Task: estimate the r2SCAN ΔSCF on r2SCAN+rVV10 geometries result for a surface O atom (bonded to H and 3 Mg, and to Mg of the adsorbate; 0.1 Å above the adsorbate-free surface's top heavy atom; one of 2 alike) beside the adsorbed product of the step O-Mg(C5H5)* + H2O → O-Mg(OH)* + CpH (earlier: MgCp2 binds at O-H and loses Cp as CpH) on OH-terminated MgO(111) with a bridging OH density of 13.1 nm⁻² (areal coverage of 1.09 per square nanometer) (remark: its lab check passed, but had no case like this; the product may have lower forms).
Answer: O 1s binding energy (referenced to the vacuum level of the adsorbate-free surface, calibrated to one measured line) 534.78 eV, oxygen 1s core-electron binding energy shift (ΔCEBE) from the same level in the substrate 2.55 eV, O 1s core-level shift excluding final-state screening, relative to the same line of the substrate 1.68 eV and O 1s final-state shift vs. the substrate line 0.87 eV

Q: What does HSE06 ΔSCF on r2SCAN+rVV10 geometries give for a surface O atom (bonded to 3 Zr, and to Hf of the adsorbate; 0.4 Å below the adsorbate-free surface's top heavy atom) beside intact adsorbed Hf(NMe2)4 on bare monoclinic ZrO2(-111) (coverage 0.75 per nm²) (remark: its lab check passed, but had no case like this)?
A: The O 1s binding energy (referenced to the vacuum level of the adsorbate-free surface, calibrated to one measured line) is 535.02 eV and the oxygen 1s core-electron binding energy shift (ΔCEBE) from the same level in the substrate is -0.16 eV.

Q: What does HSE06 ΔSCF on r2SCAN+rVV10 geometries give for a surface O atom (bonded to 2 Al, and to Si of the adsorbate; 0.2 Å above the adsorbate-free surface's top heavy atom; one of 3 alike) beside reacted SiH2I2 (split into SiH (on O), H (on Al) and 2 × I (on Al)) on bare alpha-Al2O3 (0001) (areal coverage of 0.73 per square nanometer) (remark: its lab check passed, but had no case like this; other products may be lower)?
A: The O 1s binding energy (referenced to the vacuum level of the adsorbate-free surface, calibrated to one measured line) is 536.46 eV and the oxygen 1s core-electron binding energy shift (ΔCEBE) from the same level in the substrate is 1.23 eV.

Q: What does r2SCAN ΔSCF on r2SCAN+rVV10 geometries give for an O atom (bonded to Mo, and to 3 Co of the surface) of intact adsorbed MoO2Cl2 on bare Co(0001) (coverage 1.19 per nm²) (remark: its lab check passed, but had no case like this; partly dissociated, with a bond stretched by over 18%; at best metastable, as a reacted form is lower)?
A: The O 1s binding energy (referenced to the Fermi level, calibrated to one measured line) is 530.42 eV.

Task: estimate the PBEsol ΔSCF on r2SCAN+rVV10 geometries result for a surface O atom (bonded to Si, and to Si of the adsorbate; 0.4 Å below the adsorbate-free surface's top heavy atom) beside the adsorbed product of the step O-H* + SiMe3(OEt) → O-SiMe2(OEt)* + CH4 on amorphous SiO2 with 4.1 OH groups/nm² (areal coverage of 0.69 per square nanometer) (remark: its lab check passed, but had no case like this; one small patch, and a learned potential made the glass; the surface is metastable, as it has a lower form; the product may have lower forms).
Answer: O 1s binding energy (referenced to the vacuum level of the adsorbate-free surface, calibrated to one measured line) 537.77 eV and oxygen 1s core-electron binding energy shift (ΔCEBE) from the same level in the substrate -0.39 eV

Task: estimate the r2SCAN ΔSCF on r2SCAN+rVV10 geometries result for a surface O atom (bonded to 3 Sn; 2.6 Å below the surface's top heavy atom; one of 6 alike) of bare rutile-phase SnO2 (110) substrate (remark: its lab check passed, but had no case like this).
Answer: O 1s core-electron binding energy (CEBE) relative to vacuum after calibration to a single measured line 536.42 eV, oxygen 1s core-electron binding energy shift (ΔCEBE) from the same level in the substrate -0.52 eV, O 1s core-level shift excluding final-state screening, relative to the same line of the substrate -0.48 eV and O 1s final-state shift vs. the substrate line -0.04 eV

Q: What does PBEsol ΔSCF on r2SCAN geometries give for an O atom (bonded to 4 Al at 1.90 to 2.06 Å; 3.7 Å into the amorphous Al2O3 from the electrode's outer plane) in a stack of a-Al2O3 between molybdenum (110) contacts (remark: atoms' shifts narrowly missed their lab check; one small model of the interface; the stack has a lower, rebuilt form; the oxide's binding energies are probably too high)?
A: The O 1s binding energy relative to the Fermi level, calibrated to one measured line is 531.83 eV.

Q: What does PBEsol ΔSCF on r2SCAN geometries give for an O atom (bonded to 3 Hf at 2.06 to 2.07 Å; 2.4 Å from the defect's centre; 3.9 Å into the amorphous HfO2 from the electrode's outer plane) at an O vacancy (1.8 Å into the amorphous HfO2 from the electrode's outer plane) in a stack of amorphous HfO2 between Ti3AlC(001) electrodes (remark: atoms' shifts narrowly missed their lab check; one small model of the interface; the stack's own moments are left out; the oxide's binding energies are probably too high)?
A: The O 1s binding energy relative to the Fermi level, calibrated to one measured line is 530.98 eV.

Task: estimate the r2SCAN ΔSCF on r2SCAN+rVV10 geometries result for an O atom (bonded to C, and to Al of the surface) of intact adsorbed CF3COOH on clean NiAl(110) (areal coverage of 1.08 per square nanometer) (remark: its lab check passed, but had no case like this).
Answer: O 1s binding energy (referenced to the Fermi level, calibrated to one measured line) 530.79 eV

Task: estimate the RPBE ΔSCF on r2SCAN+rVV10 geometries result for an O atom (bonded to C and Si, and to Si of the surface; one of 3 alike) of intact adsorbed Si(OEt)4 on bare CoSi2(111), ending in a Si-Co-Si trilayer (coverage 0.91 per nm²) (remark: its lab check passed, but had no case like this).
Answer: O 1s binding energy (referenced to the Fermi level, calibrated to one measured line) 532.61 eV

Task: estimate the LAK ΔSCF on r2SCAN geometries result for an O atom (bonded to 2 Si at 1.62 to 1.63 Å with an angle of 126°; 4.2 Å into the amorphous SiO2 from the electrode's outer plane) in a stack of amorphous SiO2 between Mo(110) electrodes with 1.8 more O per nm² (remark: atoms' shifts narrowly missed their lab check; one small model of the interface; the stack has a lower, rebuilt form; the oxide's binding energies are probably too high).
Answer: O 1s binding energy relative to the Fermi level, calibrated to one measured line 532.52 eV

Task: estimate the PBEsol ΔSCF on r2SCAN geometries result for an O atom (bonded to 2 Hf at 1.99 to 2.12 Å and 1 Ru at 2.30 Å; 1.9 Å into the amorphous HfO2 from the electrode's outer plane) in a stack of a-HfO2 between ruthenium (0001) contacts (remark: atoms' shifts narrowly missed their lab check; one small model of the interface; the stack has a lower, rebuilt form; the oxide's binding energies are probably too high).
Answer: O 1s binding energy relative to the Fermi level, calibrated to one measured line 530.58 eV

Q: What does HSE06 ΔSCF on r2SCAN+rVV10 geometries give for an O atom (bonded to C, and to Hf of the surface) of intact adsorbed benzaldehyde on hydroxylated monoclinic HfO2(-111) surface (2.3 terminal OH/nm², 2.3 bridging OH/nm²) (areal coverage of 0.76 per square nanometer) (remark: its lab check passed, but had no case like this)?
A: The O 1s binding energy (referenced to the vacuum level of the adsorbate-free surface, calibrated to one measured line) is 537.98 eV and the oxygen 1s core-electron binding energy shift (ΔCEBE) from the same level in the substrate is 2.78 eV.

Q: What does r2SCAN ΔSCF give for the mean line of the regular O atoms 3 to 5.5 Å from the metal in the monoclinic HfO2(010) in a stack of monoclinic HfO2(010) between TiN(001) electrodes with 3.7 more O per nm² (remark: one small model of the interface; the oxide's binding energies are probably too high)?
A: The O 1s binding energy relative to the Fermi level, calibrated to one measured line is 530.87 eV.

Task: estimate the r2SCAN ΔSCF on r2SCAN+rVV10 geometries result for an O atom (bonded to H and C, and to Si of the surface) of intact adsorbed iPrOH on bare Si(100) in the p(2×2) buckled-dimer reconstruction (areal coverage of 0.85 per square nanometer).
Answer: O 1s binding energy (referenced to the vacuum level of the adsorbate-free surface, calibrated to one measured line) 539.74 eV

Task: estimate the LAK ΔSCF on r2SCAN geometries result for an O atom (bonded to 2 Hf at 2.11 to 2.27 Å and 2 Zr at 2.19 to 2.23 Å; 2.6 Å from the defect's centre; 4.1 Å into the orthorhombic Hf0.5Zr0.5O2 from the electrode's outer plane that the polarization points away from) at interstitial H (2.2 Å into the orthorhombic Hf0.5Zr0.5O2 from the electrode's outer plane that the polarization points away from) in a stack of TiN(111)–orthorhombic Hf0.5Zr0.5O2–TiN(111) sandwich structure with its oxygen content raised by 5.6 atoms/nm² (remark: atoms' shifts narrowly missed their lab check; one small model of the interface; the oxide has a head-to-head domain wall; the oxide's binding energies are probably too high).
Answer: O 1s binding energy relative to the Fermi level, calibrated to one measured line 531.51 eV

Q: What does HSE06 ΔSCF on r2SCAN+rVV10 geometries give for an O atom (bonded to 2 Ge of the surface) of reacted N2O (split into N2 (with no bond to the surface) and O (on Ge)) on bare Ge(100) in the p(2×2) buckled-dimer reconstruction (areal coverage of 0.78 per square nanometer) (remark: other products may be lower)?
A: The O 1s binding energy (referenced to the vacuum level of the adsorbate-free surface, calibrated to one measured line) is 534.66 eV.

Q: What does RPBE ΔSCF on r2SCAN+rVV10 geometries give for an O atom (in O2S; bonded to S, and to Cu of the surface; one of 2 alike) of reacted SO2Cl2 (split into O2S (on Cu) and 2 × Cl (on Cu)) on bare Cu(111) slab (areal coverage of 1.14 per square nanometer) (remark: its lab check passed, but had no case like this; other products may be lower)?
A: The O 1s binding energy (referenced to the Fermi level, calibrated to one measured line) is 530.75 eV.

Task: estimate the PBEsol ΔSCF on r2SCAN geometries result for an O atom (bonded to 4 Hf at 2.18 to 2.25 Å; 4.1 Å into the amorphous HfO2 from the electrode's outer plane) in a stack of a-HfO2 between tungsten (110) contacts (remark: atoms' shifts narrowly missed their lab check; one small model of the interface; the stack has a lower, rebuilt form; the oxide's binding energies are probably too high).
Answer: O 1s binding energy relative to the Fermi level, calibrated to one measured line 531.06 eV

Task: estimate the HSE06 ΔSCF on r2SCAN+rVV10 geometries result for an O atom (in ClMoO2; bonded to Mo, and to In of the surface; one of 2 alike) of the adsorbed product of the step O-H* + MoO2Cl2 → O-MoO2Cl* + HCl on surface-hydroxylated bixbyite-structured In2O3(111) bearing 3.4 bridge-bonded OH per nm² (areal coverage of 0.56 per square nanometer) (remark: its lab check passed, but had no case like this; the product may have lower forms; less sure, as electrons probably drifted into a level that the hole pulls down).
Answer: O 1s binding energy (referenced to the vacuum level of the adsorbate-free surface, calibrated to one measured line) 535.96 eV and oxygen 1s core-electron binding energy shift (ΔCEBE) from the same level in the substrate 2.13 eV

Task: estimate the HSE06 ΔSCF on r2SCAN+rVV10 geometries result for an O atom (bonded to Ru) of intact adsorbed RuO4 on bare amorphous InGaZnO4 (coverage 0.86 per nm²) (remark: its lab check passed, but had no case like this; one small patch, and a learned potential made the glass; less sure, as electrons probably drifted into a level that the hole pulls down).
Answer: O 1s binding energy (referenced to the vacuum level of the adsorbate-free surface, calibrated to one measured line) 537.59 eV and oxygen 1s core-electron binding energy shift (ΔCEBE) from the same level in the substrate 1.54 eV

Q: What does r2SCAN ΔSCF on HSE06 geometries give for the mean line of the regular O atoms inside the monoclinic ZrO2 in a stack of monoclinic ZrO2(001) slab supported on non-crystalline SiO2 (remark: one small model of the interface)?
A: The core-level O 1s binding energy (from the valence band maximum of monoclinic ZrO2, calibrated to one measured line) is 527.89 eV.

Task: estimate the PBEsol ΔSCF on r2SCAN+rVV10 geometries result for an O atom (bonded to C, and to Mo of the surface) of intact adsorbed tricarbonyl(1,3-cyclohexadiene)ruthenium on bare Mo(110) slab (areal coverage of 0.89 per square nanometer) (remark: its lab check passed, but had no case like this).
Answer: O 1s binding energy (referenced to the Fermi level, calibrated to one measured line) 530.88 eV

Q: What does HSE06 ΔSCF on r2SCAN+rVV10 geometries give for an O atom (bonded to H and N) of gaseous nitric acid (HNO3) (isolated gas-phase molecule)?
A: The O 1s core-electron binding energy (CEBE) relative to vacuum after calibration to a single measured line is 541.30 eV and the oxygen 1s core-electron binding energy shift (ΔCEBE) from O bonded to 2 H in gaseous H2O is 1.40 eV.